- polar orthorhombic (Pca21) Hf0.5Zr0.5O2 with Y on 3.12% of the cation sites and H on 1.56% of the anion sites, σ = 0, one Zr16Hf15YO63H SQS supercell, coherent polarization reversal with polar/spacer layer exchange: LDA (remark: not checked against measurements) energy of the reversed state relative to the start, with the dopants left in place 11.2 meV per formula unit, spontaneous polarization (half the charge switched along c) 55.1 μC/cm²
- Hf0.5Zr0.5O2:(Mg,W) in the polar Pca2₁ phase, on 6.25% and 6.25% of cation sites respectively, σ = 0, one Hf14Zr14Mg2W2O64 SQS supercell, coherent polarization reversal with polar/spacer layer exchange: r2SCAN+rVV10 (remark: not checked against measurements) energy of the reversed state relative to the start, with the dopants left in place 4.1 meV per formula unit, spontaneous polarization (half the charge switched along c) 53.1 μC/cm²
- polar orthorhombic HfO2 with Ce substituting for 12.5% of the cations, (001) film, -2% biaxial strain, Hf28Ce4O64 SQS cell, homogeneous polarization switching via Pbcm with O crossing the cation planes: LDA (remark: not checked against measurements) energy of the reversed state relative to the start, with the dopants left in place -0.2 meV per formula unit, spontaneous polarization (half the charge switched along c) 72.5 μC/cm²
- Hf0.5Zr0.5O2:(Ge,Ti) in the polar Pca2₁ phase, on 3.12% and 3.12% of cation sites respectively, σ = 0, one Hf15Zr15GeTiO64 SQS supercell, coherent polarization reversal with polar/spacer layer exchange: LDA (remark: not checked against measurements) energy of the reversed state relative to the start, with the dopants left in place -1.3 meV per formula unit, spontaneous polarization (half the charge switched along c) 53.0 μC/cm²
- HfO2:(Mg,Mo) in the polar Pca2₁ phase, on 6.25% and 6.25% of cation sites respectively, σ = 0, one Hf28Mg2Mo2O64 SQS supercell, coherent polarization reversal with polar/spacer layer exchange: PBEsol (remark: not checked against measurements) energy of the reversed state relative to the start, with the dopants left in place 3.6 meV per formula unit, spontaneous polarization (half the charge switched along c) 53.9 μC/cm²
- polar orthorhombic (Pca21) HfO2 with Sc on 6.25% of the cation sites and compensating vacancies on 1.56% of the O sites, (001) film at +2% biaxial strain, one quasi-random Hf30Sc2O63 cell, uniform polarization reversal through the tetragonal structure: PBEsol (remark: not checked against measurements; the tetragonal structure is no minimum here, so the path may pass by others) energy of the reversed state relative to the start, with the dopants left in place 5.7 meV per formula unit, spontaneous polarization (half the charge switched along c) 44.1 μC/cm²
- polar orthorhombic (Pca21) ZrO2 with N on 3.12% of the anion sites and compensating vacancies on 1.56% of the O sites, film normal (001), +2% biaxial strain, Zr32O61N2 supercell, collective polarization reversal through the tetragonal phase: r2SCAN+rVV10 (remark: not checked against measurements; the tetragonal structure is distorted) energy of the reversed state relative to the start, with the dopants left in place 9.6 meV per formula unit, spontaneous polarization (half the charge switched along c) 41.8 μC/cm²
- w-Zn0.67Mg0.33O:Ca with Ca at 16.7% of cation sites, 0 GPa, one Zn24Mg16Ca8O48 quasirandom supercell, spatially uniform +P to −P switching through P6_3/mmc: r2SCAN+rVV10 (remark: not checked against measurements) energy of the reversed state relative to the start, with the dopants left in place -4.3 meV per formula unit, spontaneous polarization (half the charge switched along c) 70.5 μC/cm²